With DFT-PBE, we obtain for ordered Si0.5Sn0.5 (P63mc, no. 186) a total energy with respect to the P-3m1 structure of -90.75 meV per atom.